Computed values

amorphous In-Ga-Zn oxide (In:Ga:Zn = 1:3:6), O atom (of a hydroxyl; neighbours Zn at 1.98 Å (which has 4 O), Zn at 2.15 Å (5 O), In at 2.33 Å (6 O); H at 0.983 Å; 0.98 Å from the defect) at interstitial H (charge +1; as a hydroxyl; nearest metals Zn at 2.4 Å, Zn at 2.4 Å, Zn at 2.5 Å, In at 2.8 Å and Ga at 2.8 Å); r2SCAN with half a core hole (remark: such values missed their lab check; a learned potential made the glass; includes a lasting rearrangement of the glass); O K-edge NEXAFS onset shift referenced to the same atom without the defect: 2.06 eV; O K-edge absorption centroid shift relative to the same atom without the defect: 1.36 eV
amorphous indium-gallium oxide (1:5 In:Ga), O atom (of a hydroxyl; neighbours Ga at 1.90 Å (which has 4 O), Ga at 2.06 Å (5 O); H at 0.977 Å; 0.98 Å from the defect) at interstitial H (charge +1; as a hydroxyl; nearest metals Ga at 2.4 Å, Ga at 2.6 Å, Ga at 2.9 Å, Ga at 2.9 Å and In at 3.1 Å); LAK with a full core hole on r2SCAN geometries (remark: such values missed their lab check; a learned potential made the glass; includes a lasting rearrangement of the glass); O K-edge NEXAFS onset shift referenced to the same atom without the defect: 2.30 eV; O K-edge absorption centroid shift relative to the same atom without the defect: 1.24 eV
amorphous mixed oxide of indium, gallium and zinc in the atomic proportions 1:4:1, O atom (neighbours Ga at 1.91 Å (which has 5 O), Ga at 2.02 Å (4 O), In at 2.32 Å (6 O), In at 2.35 Å (6 O); 1.75 Å from the defect) at an O vacancy (charge +2; the missing O was bonded to 3 Ga; nearest metals Ga at 1.6 Å, Ga at 2.3 Å, Ga at 3.0 Å, Ga at 3.2 Å and Ga at 3.3 Å); r2SCAN with half a core hole (remark: such values missed their lab check; a learned potential made the glass; includes a lasting rearrangement of the glass); O K-edge NEXAFS onset shift referenced to the same atom without the defect: -0.35 eV; O K-edge absorption centroid shift relative to the same atom without the defect: -0.21 eV
amorphous InGaZnO4 of low density (5.53 g/cm³), O atom (of a hydroxyl; neighbours Zn at 1.97 Å (which has 4 O), Ga at 2.21 Å (5 O), In at 2.25 Å (6 O); H at 0.968 Å; 0.97 Å from the defect) at interstitial H (charge +1; as a hydroxyl; nearest metals Zn at 2.5 Å, Ga at 2.7 Å, In at 2.8 Å, Zn at 2.9 Å and Zn at 3.0 Å); LAK with a full core hole on r2SCAN geometries (remark: such values missed their lab check; a learned potential made the glass); O K-edge NEXAFS onset shift referenced to the same atom without the defect: 1.82 eV; O K-edge absorption centroid shift relative to the same atom without the defect: 0.61 eV
amorphous indium-zinc oxide (1:2 In:Zn), O atom (neighbours Zn at 1.97 Å (which has 4 O), Zn at 2.01 Å (4 O), In at 2.15 Å (6 O), Zn at 2.20 Å (4 O); 3.18 Å from the defect) at an O vacancy (charge 0; the missing O was bonded to 2 In and 2 Zn; nearest metals In at 1.7 Å, Zn at 2.1 Å, Zn at 2.4 Å, In at 2.6 Å and Zn at 3.2 Å); r2SCAN with a full core hole (remark: such values missed their lab check; a learned potential made the glass; it may ionize in a larger cell); O K-edge NEXAFS onset shift referenced to the same atom without the defect: -0.04 eV; O K-edge absorption centroid shift relative to the same atom without the defect: -0.03 eV
amorphous mixed oxide of indium, gallium and zinc in the atomic proportions 4:2:3, hydroxyl's O at interstitial H (charge +1); r2SCAN with half a core hole (remark: such values missed their lab check; a learned potential made the glass; some sites aren't minima in HSE06; some sites include a lasting rearrangement of the glass); chemical shift of the O K-edge NEXAFS onset from the same atom's defect-free value, mean across the 6 sites with 2 In and 1 Zn in the first coordination shell: 1.88 eV; O K-edge XAS onset shift versus the same atom in the defect-free cell, averaged over 4 sites with 3 In neighbours: 2.26 eV; first-moment (centroid) shift ΔE of the O K-edge absorption versus the same atom in the defect-free host, mean for 24 sites: 1.38 eV; lowest value over 24 sites of the oxygen K-edge X-ray absorption centroid shift, referenced to the same atom without the defect: 0.97 eV; maximum signed shift among 24 sites of the O K-edge NEXAFS centroid from that of the same atom in the defect-free cell: 1.90 eV
amorphous In-Ga-Zn oxide (In:Ga:Zn = 3:2:1), O atom (neighbours In at 2.18 Å (which has 5 O), In at 2.26 Å (6 O), In at 2.28 Å (6 O), In at 2.32 Å (5 O); 2.53 Å from the defect) at an O vacancy (charge +2; the missing O was bonded to 4 In; nearest metals In at 2.3 Å, In at 2.4 Å, In at 2.6 Å, In at 2.7 Å and Ga at 3.3 Å); r2SCAN with half a core hole (remark: such values missed their lab check; a learned potential made the glass; the structure isn't a minimum in HSE06); O K-edge NEXAFS onset shift referenced to the same atom without the defect: -0.17 eV; O K-edge absorption centroid shift relative to the same atom without the defect: 0.04 eV
amorphous indium-gallium oxide (1:2 In:Ga), O atom (neighbours Ga at 1.86 Å (which has 4 O), Ga at 1.86 Å (4 O), In at 2.19 Å (5 O); 3.72 Å from the defect) at an O vacancy (charge 0; the missing O was bonded to 1 In and 2 Ga; nearest metals Ga at 1.6 Å, In at 1.7 Å, Ga at 1.9 Å, Ga at 3.0 Å and Ga at 3.4 Å); r2SCAN with half a core hole (remark: such values missed their lab check; a learned potential made the glass); O K-edge NEXAFS onset shift referenced to the same atom without the defect: 0.50 eV; O K-edge absorption centroid shift relative to the same atom without the defect: -0.05 eV
amorphous indium-gallium oxide (1:1 In:Ga), O atom (neighbours In at 2.06 Å (which has 5 O), In at 2.06 Å (5 O), In at 2.11 Å (6 O); 2.77 Å from the defect) at an O vacancy (charge 0; the missing O was bonded to 3 In and 1 Ga; nearest metals Ga at 1.5 Å, In at 2.0 Å, In at 2.4 Å, In at 2.5 Å and Ga at 3.5 Å); r2SCAN with a full core hole (remark: such values missed their lab check; a learned potential made the glass); O K-edge NEXAFS onset shift referenced to the same atom without the defect: -0.01 eV; O K-edge absorption centroid shift relative to the same atom without the defect: -0.05 eV
amorphous In-Ga-Zn oxide (In:Ga:Zn = 3:1:2), O atom (neighbours Zn at 1.95 Å (which has 4 O), Zn at 2.14 Å (4 O), In at 2.16 Å (5 O), In at 2.25 Å (5 O); 2.63 Å from the defect) at an O vacancy (charge 0; the missing O was bonded to 1 In and 3 Zn; nearest metals In at 1.7 Å, Zn at 2.0 Å, Zn at 2.3 Å, Zn at 2.5 Å and Zn at 3.4 Å); r2SCAN with a full core hole (remark: such values missed their lab check; a learned potential made the glass; it may ionize in a larger cell); O K-edge NEXAFS onset shift referenced to the same atom without the defect: 0.07 eV; O K-edge absorption centroid shift relative to the same atom without the defect: 0.12 eV
amorphous Ga-Zn oxide (Ga:Zn = 1:1), O atom (neighbours Ga at 1.85 Å (which has 4 O), Zn at 1.93 Å (4 O), Zn at 2.09 Å (3 O), Zn at 2.13 Å (3 O); 3.22 Å from the defect) at an O vacancy (charge 0; the missing O was bonded to 1 Ga and 3 Zn; nearest metals Zn at 1.5 Å, Zn at 1.6 Å, Zn at 1.9 Å, Ga at 1.9 Å and Zn at 3.7 Å); r2SCAN with half a core hole (remark: such values missed their lab check; a learned potential made the glass); O K-edge NEXAFS onset shift referenced to the same atom without the defect: 0.05 eV; O K-edge absorption centroid shift relative to the same atom without the defect: 0.31 eV
amorphous mixed oxide of indium, gallium and zinc in the atomic proportions 2:1:1, O atom (neighbours Zn at 1.98 Å (which has 4 O), In at 2.11 Å (6 O), In at 2.18 Å (6 O), In at 2.19 Å (5 O); 2.28 Å from the defect) at an O vacancy (charge +2; the missing O was bonded to 3 In and 1 Zn; nearest metals In at 2.2 Å, In at 2.4 Å, In at 2.4 Å, Zn at 2.9 Å and Ga at 3.5 Å); r2SCAN with a full core hole (remark: such values missed their lab check; a learned potential made the glass; includes a lasting rearrangement of the glass); O K-edge NEXAFS onset shift referenced to the same atom without the defect: -0.02 eV; O K-edge absorption centroid shift relative to the same atom without the defect: -0.19 eV
amorphous gallium-zinc oxide (5:1 Ga:Zn), O atom (neighbours Ga at 1.84 Å (which has 4 O), Ga at 1.89 Å (4 O), Ga at 1.92 Å (4 O); 2.33 Å from the defect) at an O vacancy (charge +2; the missing O was bonded to 3 Ga; nearest metals Ga at 1.9 Å, Ga at 2.2 Å, Ga at 2.3 Å, Ga at 3.0 Å and Ga at 3.5 Å); LAK with a full core hole on r2SCAN geometries (remark: such values missed their lab check; a learned potential made the glass); O K-edge NEXAFS onset shift referenced to the same atom without the defect: 0.85 eV; O K-edge absorption centroid shift relative to the same atom without the defect: 0.29 eV
amorphous mixed oxide of indium, gallium and zinc in the atomic proportions 1:1:2, O atom (neighbours Ga at 1.91 Å (which has 3 O), Zn at 2.11 Å (4 O), In at 2.12 Å (5 O), In at 2.31 Å (6 O); 2.36 Å from the defect) at an O vacancy (charge 0; the missing O was bonded to 1 In, 1 Ga and 1 Zn; nearest metals Ga at 1.4 Å, In at 1.8 Å, Zn at 2.4 Å, Zn at 3.2 Å and Zn at 3.3 Å); r2SCAN with a full core hole (remark: such values missed their lab check; a learned potential made the glass); O K-edge NEXAFS onset shift referenced to the same atom without the defect: -0.06 eV; O K-edge absorption centroid shift relative to the same atom without the defect: 0.13 eV
amorphous In-Ga-Zn oxide (In:Ga:Zn = 1:1:4), O atom (of a hydroxyl; neighbours Zn at 1.97 Å (which has 4 O), Zn at 2.08 Å (5 O), Zn at 2.21 Å (5 O); H at 0.976 Å; 0.98 Å from the defect) at interstitial H (charge +1; as a hydroxyl; nearest metals Zn at 2.4 Å, Zn at 2.5 Å, Zn at 2.5 Å, Zn at 2.7 Å and In at 3.2 Å); r2SCAN with a full core hole (remark: such values missed their lab check; a learned potential made the glass); O K-edge NEXAFS onset shift referenced to the same atom without the defect: 1.62 eV; O K-edge absorption centroid shift relative to the same atom without the defect: 0.72 eV
amorphous gallium-zinc oxide (1:5 Ga:Zn), O atom (neighbours Zn at 1.97 Å (which has 3 O), Zn at 1.98 Å (4 O), Zn at 1.98 Å (3 O), Zn at 1.98 Å (4 O); 2.65 Å from the defect) at an O vacancy (charge 0; the missing O was bonded to 4 Zn; nearest metals Zn at 1.5 Å, Zn at 1.8 Å, Zn at 1.9 Å, Zn at 2.5 Å and Zn at 3.3 Å); r2SCAN with a full core hole (remark: such values missed their lab check; a learned potential made the glass); O K-edge NEXAFS onset shift referenced to the same atom without the defect: -0.10 eV; O K-edge absorption centroid shift relative to the same atom without the defect: 0.06 eV